Calculated properties

We ran PW6B95-D3(BJ)//ωB97X-D3(BJ) on an intermediate of the gas-phase ligand exchange MoCp2Cl2 + AlH3 → MoHCpCl2 + AlH2Cp (singlet, with both the old and the new bonds) (remark: not checked against measurements) and found that its relative enthalpy ΔH at 298 K (isolated reactants taken as zero) is -7.3 kJ mol⁻¹.
When a Si atom (bonded to 4 N at 1.66 to 1.74 Å; 3.1 Å from the defect's centre; 6.8 Å into the amorphous Si3N4 from the other interface) at an N vacancy (charge -3; 4.6 Å into the amorphous Si3N4 from the interface) in a stack of SiO2 on Si3N4 is calculated with HSE06 hybrid DFT (remark: one small model of the interface; atoms move off their sites), the ground-state IAO charge of Si is 1.49 e.
We ran r2SCAN meta-GGA on an O atom (bonded to 3 Zn; to 1 Ga and 3 Zn without the defect; 2.45 Å from the defect) at interstitial H (charge -1; as a hydroxyl; nearest metals Zn at 2.2 Å, Zn at 2.4 Å, Ga at 2.4 Å, Zn at 2.7 Å and Zn at 2.8 Å) in amorphous In-Ga-Zn oxide (In:Ga:Zn = 1:3:6) (remark: not checked against measurements; a learned potential made the glass; metals trap two of the electrons, and in HSE06 such forms are almost never as stable as charge +1; includes a lasting rearrangement of the glass; without the cell's charged background, about 0.2 eV higher per unit of positive charge; with the core hole its sign may differ) and found that its initial-state O 1s binding energy relative to the average for oxygen in the defect-free film is -0.57 eV and its defect-induced initial-state shift in the O 1s binding energy of the same atom is -1.02 eV.
We ran r2SCAN meta-GGA on cleavage through a sheet of Zr on Co sites in the (111) plane of CoSi2 (Fm-3m) (fluorite-type structure, 2.05 Zr per nm² or 1 per 4 primitive cells of the plane, neutral cell, cut between atomic planes 1.53 Å apart, with Si outermost on both sides) and found that its decohesion energy for complete rigid separation is 3.168 J m⁻².
We ran LAK on r²SCAN geometries on an In atom (bonded to 5 O and 1 H; to 6 O without the defect; 1.95 Å from the defect) at an O vacancy holding one H (charge -1; as H on metal; the missing O was bonded to 4 In; nearest metals In at 1.9 Å, In at 2.1 Å, In at 2.4 Å, In at 2.9 Å and Ga at 3.5 Å) in amorphous indium gallium zinc oxide with an atomic ratio of In:Ga:Zn = 3:2:1 (remark: such values missed their lab check, which had only other elements; a learned potential made the glass; it may ionize in a larger cell; metals trap two of the electrons, and in HSE06 such forms are almost never as stable as charge +1) and found that its C_Q (e²qQ/h) of ¹¹⁵In is 233 MHz.
We ran ωB97X-D3(BJ) on gaseous Zr(NCO)(NMe2)3⁺ (doublet, cation of: tris(dimethylamido)(isocyanato)zirconium) and found that its lowest Hirshfeld group spin population among the N(CH3)2 ligands is 0.02 and its max. Hirshfeld spin on one NMe2 ligand is 0.91.
We ran HSE06 on r²SCAN geometries on an O atom (bonded to 3 Ga at 1.82 to 2.01 Å) in amorphous indium-gallium oxide (1:2 In:Ga) (quenched sample no. 5, free of defects) (remark: such values missed their lab check; a learned potential made the glass) and found that its electric quadrupole coupling constant C_Q of the O-17 nucleus is 4.65 MHz.
We ran r2SCAN meta-GGA on TiO2 (P42/mnm) (rutile-type structure, in shear on (110) along [001], other stresses relaxed) (remark: not checked against measurements; in r2SCAN an instability sets in before the peak) and found that its engineering shear strain γ at the ideal shear strength is 24.5 %.